First-principles data

- Ge3O12Sc4 (P-1): a fit to the RPA's screening (on r2SCAN's bands) screening parameter 1.47 Å⁻¹
- palmierite-type Ba3Nb2O8: a fit to the RPA's screening (on r2SCAN's bands) screening parameter 1.36 Å⁻¹
- GeS4Si (I-4): a fit to the RPA's screening (on r2SCAN's bands) screening parameter 1.23 Å⁻¹
- HfO4Sn (P2/c): a fit to the RPA's screening (on r2SCAN's bands) screening parameter 1.46 Å⁻¹
- In2SeTe (P-6m2): a fit to the RPA's screening (on r2SCAN's bands) screening parameter 1.14 Å⁻¹
- In2SnTe (I-42d): a fit to the RPA's screening (on r2SCAN's bands) screening parameter 1.08 Å⁻¹
- CuGaMg2Se4 (I-4): a fit to the RPA's screening (on r2SCAN's bands) screening parameter 1.17 Å⁻¹
- GaO3Sc (P63cm): a fit to the RPA's screening (on r2SCAN's bands) screening parameter 1.46 Å⁻¹
- CaCdS4Zn2 (I-42m): a fit to the RPA's screening (on r2SCAN's bands) screening parameter 1.23 Å⁻¹
- thallium tetrafluoroaluminate (P4/mmm): a fit to the RPA's screening (on r2SCAN's bands) screening parameter 1.35 Å⁻¹
- Ga2SbSe4 (P4/nnc): a fit to the RPA's screening (on r2SCAN's bands) screening parameter 1.18 Å⁻¹
- AgAl2CuSe4 (I-42m): a fit to the RPA's screening (on r2SCAN's bands) screening parameter 1.22 Å⁻¹
- O4SnTi (I41md): a fit to the RPA's screening (on r2SCAN's bands) screening parameter 1.43 Å⁻¹
- MgHgSe2 (I-42d): a fit to the RPA's screening (on r2SCAN's bands) screening parameter 1.15 Å⁻¹
- Ag2ZnGeTe4 (I-4): a fit to the RPA's screening (on r2SCAN's bands) screening parameter 1.15 Å⁻¹
- CdHg2S4Zn (I-42m): a fit to the RPA's screening (on r2SCAN's bands) screening parameter 1.23 Å⁻¹
- barium hexaselenohypodiphosphate (P21/c): a fit to the RPA's screening (on r2SCAN's bands) screening parameter 1.19 Å⁻¹
- CsHg2I5 (P21/m): a fit to the RPA's screening (on r2SCAN's bands) screening parameter 1.13 Å⁻¹
- Ca2O8Zr3 (C2/m): a fit to the RPA's screening (on r2SCAN's bands) screening parameter 1.38 Å⁻¹
- GaGe2Na5 (P21/m): a fit to the RPA's screening (on r2SCAN's bands) screening parameter 0.97 Å⁻¹
- fluorapatite (calcium fluoride phosphate): a fit to the RPA's screening (on r2SCAN's bands) screening parameter 1.44 Å⁻¹
- Ag2MgSiTe4 (I-42m): a fit to the RPA's screening (on r2SCAN's bands) screening parameter 1.14 Å⁻¹
- koechlinite (Bi2MoO6): a fit to the RPA's screening (on r2SCAN's bands) screening parameter 1.37 Å⁻¹
- Sr5Ta4O15 (P-3c1): a fit to the RPA's screening (on r2SCAN's bands) screening parameter 1.40 Å⁻¹
- BiInLi4O6 (C2): a fit to the RPA's screening (on r2SCAN's bands) screening parameter 1.38 Å⁻¹
- Hg2S4Sn (I-42m): a fit to the RPA's screening (on r2SCAN's bands) screening parameter 1.22 Å⁻¹
- thallium(I) tungstate (P-3m1): a fit to the RPA's screening (on r2SCAN's bands) screening parameter 1.25 Å⁻¹
- gallium niobate (C2/m): a fit to the RPA's screening (on r2SCAN's bands) screening parameter 1.39 Å⁻¹
- AgCdGaTe3 (Cm): a fit to the RPA's screening (on r2SCAN's bands) screening parameter 1.14 Å⁻¹
- Bi2WO6 (C2/m): a fit to the RPA's screening (on r2SCAN's bands) screening parameter 1.35 Å⁻¹
- CuScSrTe3 (Pnma): a fit to the RPA's screening (on r2SCAN's bands) screening parameter 1.21 Å⁻¹
- MoN3Y (C2/c): a fit to the RPA's screening (on r2SCAN's bands) screening parameter 1.35 Å⁻¹